DFT results

With PET-OMAD-S (machine-learned potential), we obtain for trigonal B3NP2 (P3m1, trigonal) a bulk modulus of 198 GPa.